Relaxed structures from a DFT study of Cr on Al's site in Al7BN8 (Cm)

They can include metastable forms and reference structures, such as a clean host or a free molecule. Learned potentials proposed many of the starting structures, and made any amorphous part.

A periodic cell (Al41B6CrN48, charge +3), relaxed in r2SCAN with forces of up to 0.19 eV/Å left:
96
Lattice="9.7657 0 0.0055 4.8829 -9.1373 0.0027 -0.0177 0 -10.5579" pbc="T T T"
Al 5.003 -6.066 -10.552
Al 9.747 -6.085 -10.548
N 12.905 -6.097 -10.519
N 8.013 -3.073 -10.537
Al 9.89 -3.061 -10.543
N 3.132 -0.006 -10.535
Al 5.008 -0.015 -10.543
Al 12.243 -7.637 -9.794
Al 7.351 -1.59 -9.68
N 5.521 -7.676 -9.588
Al 7.471 -7.662 -9.628
N 10.396 -7.591 -9.631
Al 2.464 -4.609 -9.63
N 5.467 -4.556 -9.612
N 10.361 -4.599 -9.614
Al 7.358 -4.55 -9.643
N 5.485 -1.561 -9.644
Al 2.5 -1.485 -9.645
N 10.381 -1.506 -9.626
N 13.002 -7.829 -8.036
Cr 4.916 -7.71 -7.923
Al 4.918 -4.576 -7.855
Al 9.797 -4.522 -7.858
Al 9.736 -1.608 -7.912
Al 5.03 -1.529 -7.864
N 8.018 -7.768 -7.766
Al 9.963 -7.581 -7.842
N 7.881 -4.494 -7.785
N 7.863 -1.752 -7.815
N 3.091 -1.316 -7.769
N 2.994 -4.654 -7.718
N 5.375 -9.085 -7.076
N 5.468 -6.216 -7.055
B 7.829 -9.121 -6.99
N 10.473 -9.125 -6.99
Al 7.392 -6.137 -6.978
N 10.626 -6.006 -6.96
N 5.682 -3.087 -6.995
B 7.315 -3.095 -6.983
N 10.418 -3.013 -6.989
Al 7.415 -0.134 -6.972
Al 2.489 -2.939 -6.943
B 12.083 -5.646 -6.748
N 7.915 -9.117 -5.454
N 12.714 -6.006 -5.406
N 7.85 -3.047 -5.399
Al 4.85 -6.086 -5.258
N 7.985 -6.085 -5.261
Al 9.746 -3.024 -5.265
Al 4.933 -9.122 -5.198
Al 9.836 -9.128 -5.245
N 12.851 -9.119 -5.238
Al 9.852 -6.062 -5.205
N 3.122 -3.016 -5.236
Al 4.996 -3.043 -5.238
N 5.489 -7.582 -4.378
Al 7.379 -7.573 -4.365
Al 12.223 -7.617 -4.355
N 5.483 -4.603 -4.369
Al 7.366 -4.594 -4.355
Al 2.508 -1.526 -4.358
N 10.391 -1.516 -4.372
N 10.362 -7.609 -4.347
Al 2.471 -4.464 -4.297
N 10.362 -4.514 -4.338
N 5.492 -1.502 -4.347
Al 7.363 -1.502 -4.347
Al 4.952 -7.623 -2.581
Al 9.841 -7.599 -2.559
Al 4.961 -4.556 -2.574
Al 9.825 -4.578 -2.558
Al 4.952 -1.539 -2.566
Al 9.849 -1.511 -2.58
N 12.808 -7.721 -2.535
N 7.922 -7.491 -2.527
N 7.911 -4.714 -2.515
N 3.045 -4.426 -2.495
N 3.037 -1.638 -2.516
N 7.93 -1.406 -2.53
B 7.338 -0.033 -1.756
N 5.552 -9.127 -1.717
Al 7.392 -9.132 -1.703
N 5.709 -6.103 -1.73
B 7.337 -6.101 -1.742
N 10.428 -6.086 -1.696
Al 12.268 -6.078 -1.705
N 5.545 -3.052 -1.708
Al 7.385 -3.058 -1.704
B 2.447 -3.041 -1.715
N 10.593 -3.04 -1.734
N 5.714 -0.002 -1.74
N 7.877 -0.045 -0.171
N 7.857 -6.112 -0.094
N 2.976 -3.052 -0.083
Al 4.871 -3.056 -0.001
Al 9.755 -0.069 -0.032

A periodic cell (Al41B6CrN48, charge +1, atomic moments summing to 1.8 μB), relaxed in r2SCAN with forces of up to 0.24 eV/Å left:
96
Lattice="9.7657 0 0.0055 4.8829 -9.1373 0.0027 -0.0177 0 -10.5579" pbc="T T T"
Al 4.995 -6.062 -10.551
N 12.893 -6.09 -10.529
Al 9.888 -3.05 -10.536
N 8.011 -3.046 -10.532
N 3.127 -0.001 -10.535
Al 5.008 -0.002 -10.537
Al 12.25 -7.587 -9.667
N 5.491 -7.638 -9.639
Al 7.409 -7.645 -9.649
N 10.374 -7.588 -9.626
Al 2.481 -4.599 -9.646
N 10.369 -4.595 -9.628
N 5.488 -4.539 -9.634
Al 7.372 -4.536 -9.645
Al 7.359 -1.562 -9.648
Al 2.49 -1.491 -9.645
N 5.482 -1.55 -9.633
N 10.372 -1.498 -9.629
Cr 4.981 -7.63 -7.861
Al 9.838 -7.623 -7.85
Al 4.936 -4.559 -7.871
Al 9.836 -4.559 -7.853
Al 9.811 -1.567 -7.868
Al 4.955 -1.511 -7.856
N 7.908 -7.744 -7.796
N 12.828 -7.499 -7.799
N 3.029 -4.693 -7.791
N 7.913 -4.449 -7.795
N 7.909 -1.658 -7.8
N 3.033 -1.388 -7.79
N 10.426 -9.132 -6.991
N 5.534 -6.097 -6.998
Al 7.407 -6.092 -6.978
N 10.599 -6.091 -7.009
B 12.217 -6.042 -6.964
N 5.701 -3.053 -7.01
B 7.33 -3.057 -6.985
Al 2.494 -3.038 -6.972
N 10.42 -3.046 -6.985
N 0.822 -0.011 -7.01
B 2.494 -0.013 -6.99
Al 7.378 -0.026 -6.969
N 12.741 -6.085 -5.392
N 7.859 -3.047 -5.398
N 2.979 -0.001 -5.41
Al 4.863 -6.095 -5.251
N 8.016 -6.093 -5.255
N 3.135 -3.045 -5.253
Al 5.009 -3.046 -5.251
Al 9.758 -3.047 -5.268
Al 4.883 0 -5.272
Al 9.896 -6.091 -5.248
Al 0.113 -0.001 -5.225
N 8.014 0 -5.25
N 5.498 -7.589 -4.355
Al 7.382 -7.583 -4.362
N 10.374 -7.639 -4.352
Al 12.25 -7.647 -4.358
N 5.498 -4.598 -4.362
Al 7.38 -4.602 -4.362
Al 2.489 -4.528 -4.358
N 10.376 -4.543 -4.351
Al 2.497 -1.557 -4.364
N 5.493 -1.497 -4.355
Al 7.372 -1.495 -4.359
N 10.381 -1.548 -4.353
Al 4.955 -7.625 -2.574
Al 9.84 -7.602 -2.572
Al 4.958 -4.555 -2.579
Al 9.838 -4.58 -2.572
Al 4.956 -1.534 -2.575
Al 9.842 -1.514 -2.572
N 12.805 -7.741 -2.518
N 7.923 -7.489 -2.518
N 7.921 -4.7 -2.517
N 3.042 -4.442 -2.52
N 3.039 -1.648 -2.52
N 7.925 -1.397 -2.519
N 5.547 -9.134 -1.711
N 5.711 -6.093 -1.735
B 7.344 -6.095 -1.725
N 10.43 -6.091 -1.71
Al 12.269 -6.089 -1.701
B 2.457 -3.046 -1.721
N 5.547 -3.046 -1.714
Al 7.388 -3.048 -1.7
N 10.594 -3.045 -1.732
Al 2.507 -0.001 -1.704
N 5.711 0.001 -1.736
B 7.337 -0.003 -1.729
N 7.869 -6.094 -0.114
N 2.984 -3.046 -0.115
N 7.868 -0.005 -0.118
Al 9.773 -6.089 0.004
Al 4.882 -3.041 -0.002
Al 9.754 -0.03 -0.011

A periodic cell (Al41B6CrN48, charge -1, atomic moments summing to 3.1 μB), relaxed in r2SCAN with forces of up to 0.31 eV/Å left:
96
Lattice="9.7657 0 0.0055 4.8829 -9.1373 0.0027 -0.0177 0 -10.5579" pbc="T T T"
Al 4.873 -3.046 -10.551
Al 5.013 -6.096 -10.531
N 12.896 -6.09 -10.531
N 8.012 -3.052 -10.536
Al 9.891 -3.052 -10.529
Al -0.014 -0.005 -10.537
N 3.14 -0.012 -10.534
Al 5.008 -0.005 -10.539
N 5.547 -7.648 -9.72
Al 7.389 -7.657 -9.623
N 10.355 -7.59 -9.649
Al 12.235 -7.574 -9.644
Al 2.485 -4.601 -9.638
N 10.368 -4.599 -9.631
N 5.482 -4.541 -9.633
Al 7.362 -4.541 -9.639
Al 7.38 -1.559 -9.644
Al 2.494 -1.495 -9.638
N 5.502 -1.549 -9.64
N 10.384 -1.517 -9.638
Cr 4.774 -7.76 -7.898
Al 9.805 -4.535 -7.852
Al 4.972 -1.517 -7.857
Al 9.828 -1.486 -7.859
N 7.955 -7.754 -7.788
Al 9.865 -7.611 -7.847
N 12.584 -7.373 -7.779
N 3.011 -4.667 -7.8
Al 4.936 -4.602 -7.847
N 7.9 -4.452 -7.8
N 7.898 -1.681 -7.793
N 3.074 -1.413 -7.805
Al 12.274 -9.126 -7.004
N 5.53 -6.076 -6.971
Al 7.354 -6.125 -6.982
B 12.151 -6.058 -7.004
N 10.528 -6.043 -6.99
B 7.324 -3.054 -7.008
Al 2.49 -3.03 -6.983
N 5.698 -3.05 -7.013
N 10.411 -3.027 -6.999
N 0.945 -0.078 -6.965
B 2.499 -0.021 -6.986
N 5.549 -0.005 -6.989
N 12.731 -6.076 -5.379
N 7.865 -3.049 -5.393
N 3.021 -0.005 -5.361
Al 9.784 -9.135 -5.268
N 12.927 -9.127 -5.271
Al 4.873 -6.09 -5.283
N 3.135 -3.042 -5.252
Al 5.015 -3.045 -5.258
Al 9.763 -3.041 -5.28
Al 0.17 -0.002 -5.258
N 8.007 -6.095 -5.244
Al 9.876 -6.081 -5.243
Al 7.383 -7.586 -4.358
N 10.391 -7.632 -4.35
Al 12.273 -7.637 -4.37
Al 7.372 -4.601 -4.368
Al 2.495 -4.534 -4.364
Al 2.505 -1.554 -4.359
N 5.516 -1.498 -4.354
Al 7.397 -1.487 -4.378
N 5.501 -7.587 -4.344
N 5.493 -4.587 -4.347
N 10.378 -4.535 -4.347
N 10.389 -1.556 -4.34
Al 4.963 -7.631 -2.569
Al 9.844 -7.604 -2.575
Al 4.961 -4.555 -2.575
Al 9.84 -4.577 -2.575
Al 4.964 -1.534 -2.58
Al 9.845 -1.516 -2.569
N 12.809 -7.741 -2.518
N 7.928 -7.491 -2.51
N 7.925 -4.695 -2.518
N 3.043 -4.441 -2.517
N 3.047 -1.653 -2.515
N 7.928 -1.4 -2.526
N 5.713 -6.087 -1.74
B 7.344 -6.093 -1.71
N 10.434 -6.089 -1.715
Al 12.275 -6.093 -1.698
B 2.465 -3.053 -1.713
N 10.596 -3.051 -1.729
N 5.55 -3.043 -1.711
Al 7.391 -3.046 -1.703
N 0.664 -0.01 -1.715
Al 2.504 -0.003 -1.692
N 5.713 0.001 -1.742
B 7.345 0.001 -1.714
N 7.878 -6.088 -0.119
N 2.993 -3.051 -0.121
N 7.863 -0.002 -0.132
Al 9.768 -6.091 0.003

A periodic cell (Al41B6CrN48, charge -3, atomic moments summing to 3.2 μB), relaxed in r2SCAN with forces of up to 0.42 eV/Å left:
96
Lattice="9.7657 0 0.0055 4.8829 -9.1373 0.0027 -0.0177 0 -10.5579" pbc="T T T"
Al 14.605 -9.118 -10.471
Al 5.017 -6.107 -10.522
Al 9.775 -6.101 -10.546
N 12.899 -6.108 -10.521
Al 4.886 -3.041 -10.545
N 8.013 -3.031 -10.524
Al 9.89 -3.046 -10.524
N 3.166 -0.017 -10.533
Al 5.041 -0.005 -10.541
N 5.597 -7.623 -9.757
N 10.392 -7.597 -9.659
Al 7.405 -7.656 -9.617
Al 12.318 -7.645 -9.57
Al 2.489 -4.616 -9.628
N 10.372 -4.596 -9.63
N 5.485 -4.539 -9.638
Al 7.366 -4.537 -9.636
Al 2.506 -1.494 -9.628
N 5.531 -1.549 -9.647
Al 7.432 -1.489 -9.596
N 10.404 -1.526 -9.646
Cr 4.667 -7.822 -7.87
Al 9.786 -4.504 -7.851
Al 5.016 -1.527 -7.858
Al 9.76 -1.411 -7.876
N 8 -7.76 -7.785
Al 9.946 -7.601 -7.843
N 3.003 -4.617 -7.795
Al 4.922 -4.625 -7.848
N 7.892 -4.499 -7.803
N 3.117 -1.418 -7.812
N 12.476 -7.251 -7.717
N 7.852 -1.826 -7.733
Al 12.364 -9.109 -7.097
Al 7.349 -6.156 -6.99
N 5.533 -6.087 -6.984
N 10.486 -5.987 -6.967
B 12.113 -6.001 -6.98
N 5.677 -3.087 -7.003
B 7.307 -3.107 -7.006
Al 2.473 -2.994 -6.989
N 10.393 -2.992 -7.007
B 2.524 -0.023 -6.998
N 5.592 -0.016 -6.997
N 1.012 -0.112 -6.949
N 7.858 -3.087 -5.367
Al 5.018 -9.11 -5.32
Al 4.858 -6.117 -5.311
N 12.72 -6.043 -5.347
Al 4.992 -3.061 -5.263
Al 9.755 -3.026 -5.286
N 3.058 -0.003 -5.344
Al 4.933 -0.003 -5.289
N 8.009 -0.008 -5.273
N 7.991 -6.103 -5.234
Al 9.855 -6.067 -5.235
N 3.112 -3.031 -5.245
Al 7.379 -7.601 -4.359
N 10.386 -7.622 -4.359
Al 12.268 -7.635 -4.401
Al 7.353 -4.614 -4.358
Al 2.49 -1.534 -4.364
N 5.506 -1.517 -4.36
Al 7.386 -1.506 -4.402
N 5.502 -7.595 -4.343
N 5.474 -4.6 -4.345
Al 2.485 -4.522 -4.347
N 10.367 -4.522 -4.334
N 10.376 -1.532 -4.348
N 12.809 -7.73 -2.555
Al 4.963 -7.637 -2.569
Al 9.842 -7.605 -2.584
Al 4.955 -4.56 -2.572
Al 9.836 -4.573 -2.565
Al 4.955 -1.537 -2.59
Al 9.838 -1.503 -2.576
N 7.924 -1.421 -2.559
N 7.926 -7.494 -2.507
N 7.921 -4.693 -2.51
N 3.038 -4.438 -2.502
N 3.04 -1.651 -2.514
N 5.698 -0.003 -1.77
B 7.347 -0.008 -1.755
N 5.715 -6.081 -1.744
B 7.348 -6.09 -1.7
N 10.437 -6.091 -1.72
Al 12.281 -6.111 -1.687
B 2.467 -3.053 -1.704
N 5.549 -3.042 -1.715
Al 7.392 -3.034 -1.693
N 10.593 -3.047 -1.727
N 0.655 -0.012 -1.698
Al 2.493 -0.002 -1.674
N 7.847 -0.01 -0.257
N 7.903 -6.078 -0.126
N 3.002 -3.055 -0.121

A periodic cell (Al41B6CrN48, charge -2, atomic moments summing to 2.6 μB), relaxed in r2SCAN with forces of up to 0.38 eV/Å left:
96
Lattice="9.7657 0 0.0055 4.8829 -9.1373 0.0027 -0.0177 0 -10.5579" pbc="T T T"
Al 5.018 -6.102 -10.521
Al 9.77 -6.103 -10.546
N 12.9 -6.115 -10.518
Al 9.892 -3.053 -10.526
Al 4.881 -3.045 -10.548
N 8.013 -3.045 -10.53
N 3.154 -0.014 -10.529
Al 5.029 -0.008 -10.54
Al 9.72 0 -10.486
N 5.573 -7.64 -9.702
Al 7.407 -7.658 -9.613
N 10.391 -7.6 -9.644
Al 12.295 -7.647 -9.596
Al 2.488 -4.613 -9.63
N 10.37 -4.601 -9.628
N 5.483 -4.543 -9.632
Al 7.365 -4.544 -9.637
N 5.517 -1.552 -9.644
Al 2.498 -1.498 -9.63
Al 7.411 -1.523 -9.616
N 10.394 -1.528 -9.643
Cr 4.683 -7.787 -7.922
Al 4.994 -1.522 -7.858
Al 9.76 -1.424 -7.878
N 7.98 -7.755 -7.782
Al 9.909 -7.599 -7.841
N 3.004 -4.621 -7.792
Al 4.924 -4.611 -7.843
N 7.891 -4.495 -7.802
Al 9.793 -4.512 -7.847
N 7.852 -1.816 -7.751
N 3.089 -1.401 -7.803
N 12.572 -7.257 -7.713
Al 7.458 -0.007 -7.108
N 5.514 -6.097 -6.98
Al 7.34 -6.146 -6.985
N 10.515 -6.005 -6.975
B 12.146 -5.989 -6.973
N 5.676 -3.077 -7.003
B 7.309 -3.102 -7.006
Al 2.473 -2.995 -6.984
N 10.394 -2.989 -7.006
N 0.96 -0.05 -6.976
B 2.509 -0.003 -6.997
N 5.587 -0.006 -7.005
N 12.728 -6.044 -5.354
N 7.859 -3.075 -5.375
N 3.034 0.001 -5.36
Al 5.049 -9.129 -5.277
Al 9.803 -9.135 -5.291
N 12.927 -9.131 -5.305
Al 4.867 -6.093 -5.288
Al 4.998 -3.054 -5.258
Al 9.757 -3.03 -5.284
N 7.996 -6.1 -5.24
Al 9.864 -6.069 -5.24
N 3.119 -3.033 -5.245
Al 7.38 -7.591 -4.356
N 10.389 -7.627 -4.363
Al 12.273 -7.636 -4.403
Al 7.364 -4.61 -4.359
Al 2.503 -1.541 -4.358
N 5.513 -1.503 -4.366
Al 7.397 -1.491 -4.408
N 5.5 -7.588 -4.342
N 5.484 -4.591 -4.338
Al 2.486 -4.521 -4.346
N 10.368 -4.524 -4.338
N 10.39 -1.542 -4.342
N 12.807 -7.737 -2.551
Al 4.959 -7.637 -2.567
Al 9.847 -7.606 -2.585
Al 4.958 -4.561 -2.566
Al 9.839 -4.578 -2.566
Al 4.962 -1.536 -2.59
Al 9.843 -1.508 -2.569
N 7.927 -1.417 -2.559
N 7.93 -7.496 -2.509
N 7.924 -4.7 -2.511
N 3.041 -4.441 -2.503
N 3.046 -1.65 -2.512
N 5.7 -0.003 -1.762
B 7.343 -0.011 -1.751
N 5.715 -6.091 -1.733
B 7.351 -6.096 -1.705
N 10.438 -6.095 -1.714
Al 12.282 -6.11 -1.69
B 2.467 -3.054 -1.704
N 10.595 -3.05 -1.727
N 5.551 -3.043 -1.714
Al 7.393 -3.041 -1.7
N 0.656 -0.008 -1.693
Al 2.497 -0.003 -1.679
N 7.845 -0.018 -0.236
N 7.893 -6.092 -0.122
N 2.999 -3.056 -0.118

A periodic cell (Al41B6CrN48, charge -2, atomic moments summing to 3.7 μB), relaxed in r2SCAN with forces of up to 0.39 eV/Å left:
96
Lattice="9.7657 0 0.0055 4.8829 -9.1373 0.0027 -0.0177 0 -10.5579" pbc="T T T"
Al 4.875 -3.045 -10.552
Al 4.873 -9.119 -10.515
Al 5.015 -6.099 -10.528
N 12.896 -6.08 -10.537
N 8.013 -3.049 -10.535
Al 9.891 -3.047 -10.53
N 3.146 -0.014 -10.533
Al 5.012 -0.002 -10.537
N 5.563 -7.626 -9.755
N 10.361 -7.586 -9.662
Al 7.379 -7.654 -9.621
Al 12.255 -7.566 -9.63
Al 2.487 -4.599 -9.638
N 10.372 -4.594 -9.633
N 5.484 -4.535 -9.639
Al 7.362 -4.542 -9.639
Al 2.498 -1.493 -9.632
N 5.512 -1.548 -9.646
Al 7.392 -1.55 -9.637
N 10.388 -1.516 -9.641
Al 9.895 -7.617 -7.851
Al 4.935 -4.615 -7.852
Al 9.801 -4.526 -7.856
Al 4.995 -1.521 -7.857
Al 9.824 -1.464 -7.855
Cr 4.729 -7.811 -7.813
N 7.974 -7.757 -7.789
N 12.501 -7.349 -7.781
N 3.01 -4.66 -7.804
N 7.904 -4.455 -7.806
N 7.891 -1.704 -7.784
N 3.104 -1.433 -7.814
Al 12.319 -9.097 -7
N 5.551 -6.062 -6.977
Al 7.359 -6.131 -6.988
B 12.124 -6.062 -7.01
N 10.502 -6.028 -6.987
N 5.697 -3.057 -7.014
B 7.321 -3.057 -7.015
Al 2.488 -3.028 -6.99
N 10.408 -3.024 -7.004
B 2.521 -0.037 -6.983
N 5.572 -0.014 -6.987
N 1.007 -0.142 -6.934
N 12.72 -6.074 -5.371
N 7.863 -3.06 -5.386
Al 5.021 -9.114 -5.301
Al 4.863 -6.121 -5.313
Al 5.006 -3.055 -5.265
N 3.125 -3.039 -5.254
Al 9.762 -3.031 -5.284
N 3.052 -0.005 -5.347
Al 4.923 -0.003 -5.272
N 8.006 -6.098 -5.242
Al 9.871 -6.078 -5.24
N 8.011 -0.006 -5.235
Al 7.383 -7.594 -4.361
Al 12.268 -7.638 -4.366
N 5.479 -4.599 -4.354
Al 7.358 -4.608 -4.372
Al 2.493 -4.533 -4.367
Al 2.493 -1.544 -4.366
Al 7.387 -1.503 -4.368
N 5.505 -7.593 -4.34
N 10.388 -7.627 -4.347
N 10.374 -4.528 -4.345
N 5.51 -1.514 -4.35
N 10.376 -1.541 -4.346
Al 4.968 -7.631 -2.568
Al 9.842 -7.603 -2.575
Al 4.958 -4.558 -2.581
Al 9.837 -4.573 -2.575
Al 4.958 -1.535 -2.581
Al 9.842 -1.508 -2.576
N 12.811 -7.737 -2.516
N 7.927 -7.492 -2.508
N 7.922 -4.69 -2.521
N 3.04 -4.437 -2.518
N 3.043 -1.649 -2.517
N 7.927 -1.405 -2.519
N 5.714 -6.078 -1.748
B 7.342 -6.089 -1.708
N 10.433 -6.086 -1.72
Al 12.276 -6.092 -1.698
B 2.464 -3.048 -1.716
N 5.547 -3.044 -1.715
Al 7.389 -3.045 -1.701
N 10.594 -3.047 -1.731
N 0.66 -0.013 -1.711
Al 2.498 -0.001 -1.685
N 5.709 0 -1.744
B 7.347 0.001 -1.707
N 7.886 -6.079 -0.125
N 2.994 -3.047 -0.125
N 7.862 0 -0.142
Al 9.771 -6.088 0.001

A periodic cell (Al41B6CrN48, atomic moments summing to 2.5 μB), relaxed in r2SCAN with forces of up to 0.20 eV/Å left:
96
Lattice="9.7657 0 0.0055 4.8829 -9.1373 0.0027 -0.0177 0 -10.5579" pbc="T T T"
Al 4.867 -3.049 -10.55
Al 5.005 -6.09 -10.545
N 12.895 -6.093 -10.529
N 8.01 -3.051 -10.532
Al 9.888 -3.058 -10.535
N 3.136 -0.013 -10.54
Al 5.01 -0.006 -10.537
N 5.51 -7.677 -9.717
Al 7.383 -7.66 -9.653
N 10.367 -7.593 -9.631
Al 12.25 -7.58 -9.647
Al 2.484 -4.603 -9.642
N 10.369 -4.603 -9.632
N 5.485 -4.548 -9.629
Al 7.368 -4.541 -9.641
N 5.49 -1.552 -9.634
Al 7.367 -1.562 -9.644
Al 2.49 -1.498 -9.645
N 10.375 -1.514 -9.639
Cr 4.972 -7.609 -7.859
Al 9.826 -7.617 -7.85
Al 4.935 -4.552 -7.851
Al 9.827 -4.56 -7.853
Al 4.959 -1.505 -7.855
Al 9.831 -1.546 -7.864
N 7.9 -7.738 -7.798
N 12.76 -7.441 -7.777
N 3.023 -4.684 -7.796
N 7.91 -4.437 -7.797
N 7.915 -1.642 -7.8
N 3.048 -1.4 -7.799
N 10.422 -9.127 -6.99
Al 12.264 -9.128 -6.972
Al 7.38 -6.083 -6.971
N 10.577 -6.084 -7.008
B 12.209 -6.08 -6.99
N 10.419 -3.054 -6.992
Al 2.493 -3.041 -6.98
N 5.705 -3.028 -7.009
B 7.33 -3.039 -6.994
N 0.861 -0.073 -6.998
B 2.465 -0.025 -6.994
N 5.53 -6.017 -6.936
N 12.733 -6.082 -5.38
N 7.862 -3.042 -5.396
N 2.986 -0.005 -5.396
Al 9.765 -9.135 -5.271
N 12.906 -9.132 -5.251
Al 9.894 -6.088 -5.252
N 3.135 -3.046 -5.254
Al 5.013 -3.041 -5.25
Al 9.76 -3.047 -5.277
Al 0.134 0 -5.252
Al 4.861 -6.076 -5.243
N 8.017 -6.089 -5.247
N 5.498 -7.586 -4.354
Al 7.38 -7.582 -4.365
N 10.377 -7.637 -4.351
Al 12.257 -7.643 -4.36
Al 7.377 -4.597 -4.362
Al 2.491 -4.532 -4.361
Al 2.496 -1.558 -4.366
N 10.381 -1.554 -4.354
N 5.5 -1.492 -4.352
Al 7.38 -1.489 -4.365
N 5.498 -4.579 -4.337
N 10.376 -4.541 -4.349
Al 4.959 -7.633 -2.576
Al 9.841 -7.606 -2.574
Al 4.957 -4.552 -2.567
Al 9.839 -4.584 -2.574
Al 4.96 -1.535 -2.575
Al 9.842 -1.523 -2.581
N 12.806 -7.744 -2.515
N 7.924 -7.493 -2.518
N 7.923 -4.698 -2.516
N 3.039 -4.445 -2.517
N 3.043 -1.656 -2.522
N 7.925 -1.402 -2.519
N 5.711 -6.093 -1.742
B 7.342 -6.095 -1.721
N 10.43 -6.095 -1.71
Al 12.271 -6.095 -1.697
B 2.46 -3.053 -1.719
N 10.593 -3.052 -1.733
N 5.548 -3.043 -1.705
Al 7.387 -3.049 -1.699
N 0.667 -0.015 -1.734
Al 2.507 -0.007 -1.706
N 5.713 0 -1.736
B 7.341 -0.003 -1.72
N 7.868 -6.097 -0.118
N 2.987 -3.052 -0.119
N 7.867 -0.007 -0.116
Al 9.768 -6.096 0.005
Al 9.766 -0.033 -0.017

A periodic cell (Al41B6CrN48, charge +2, atomic moments summing to 0.9 μB), relaxed in r2SCAN with forces of up to 0.20 eV/Å left:
96
Lattice="9.7657 0 0.0055 4.8829 -9.1373 0.0027 -0.0177 0 -10.5579" pbc="T T T"
Al 5.01 -6.069 -10.546
Al 9.763 -6.085 -10.546
N 12.906 -6.102 -10.509
N 8.012 -3.062 -10.535
Al 9.888 -3.053 -10.535
N 3.14 -0.001 -10.533
Al 5.017 -0.007 -10.536
Al 12.268 -7.642 -9.742
Al 7.361 -1.581 -9.66
N 5.544 -7.667 -9.64
Al 7.462 -7.639 -9.648
N 10.402 -7.586 -9.613
Al 2.47 -4.608 -9.631
N 10.366 -4.594 -9.613
N 5.47 -4.545 -9.618
Al 7.36 -4.541 -9.646
N 5.49 -1.551 -9.63
Al 2.493 -1.485 -9.643
N 10.37 -1.498 -9.626
N 13.08 -7.922 -8.036
Cr 5.017 -7.716 -7.91
Al 4.927 -4.565 -7.856
Al 9.793 -4.521 -7.858
Al 9.791 -1.574 -7.88
Al 4.971 -1.506 -7.856
N 7.952 -7.732 -7.787
Al 9.888 -7.6 -7.834
N 7.885 -4.473 -7.791
N 7.897 -1.744 -7.796
N 3.053 -1.359 -7.788
N 2.994 -4.664 -7.724
N 5.758 -9.132 -7.038
B 7.431 -9.128 -6.988
N 10.462 -9.12 -6.989
N 5.477 -6.157 -7.029
Al 7.383 -6.108 -6.982
N 10.612 -6.017 -6.965
N 5.685 -3.063 -7.003
B 7.322 -3.073 -6.992
N 10.415 -3.028 -6.977
Al 7.405 -0.132 -6.973
Al 2.485 -2.956 -6.946
B 12.074 -5.66 -6.75
N 7.874 -9.121 -5.405
N 12.709 -6.014 -5.398
N 7.851 -3.047 -5.395
Al 9.777 -9.127 -5.266
N 12.901 -9.125 -5.258
Al 4.849 -6.083 -5.26
N 7.986 -6.081 -5.258
Al 9.746 -3.032 -5.257
Al 4.995 -9.126 -5.223
Al 9.852 -6.071 -5.204
N 3.126 -3.019 -5.234
Al 5.002 -3.035 -5.242
N 5.483 -7.574 -4.367
Al 7.373 -7.572 -4.356
N 10.367 -7.621 -4.352
Al 12.235 -7.635 -4.367
N 5.482 -4.595 -4.364
Al 7.364 -4.59 -4.355
N 5.494 -1.487 -4.353
Al 7.372 -1.491 -4.356
N 10.384 -1.53 -4.359
Al 2.475 -4.469 -4.295
N 10.365 -4.524 -4.332
Al 2.501 -1.529 -4.347
Al 4.95 -7.62 -2.578
Al 9.842 -7.6 -2.564
Al 4.962 -4.553 -2.57
Al 9.828 -4.576 -2.553
Al 4.956 -1.532 -2.57
Al 9.844 -1.511 -2.575
N 12.804 -7.726 -2.535
N 7.923 -7.484 -2.52
N 7.913 -4.703 -2.516
N 3.045 -4.43 -2.49
N 3.039 -1.645 -2.507
N 7.926 -1.402 -2.531
N 5.553 -9.129 -1.722
Al 7.394 -9.131 -1.698
N 10.596 -9.135 -1.735
N 5.713 -6.095 -1.73
B 7.346 -6.093 -1.727
N 10.434 -6.088 -1.699
Al 12.274 -6.086 -1.695
B 2.455 -3.04 -1.705
N 5.547 -3.044 -1.708
Al 7.386 -3.049 -1.702
N 10.595 -3.039 -1.727
B 7.34 -0.026 -1.742
N 7.873 -0.04 -0.174
N 7.877 -6.092 -0.112
N 2.98 -3.05 -0.09
Al 4.877 -3.042 0.003
Al 9.757 -0.047 -0.028
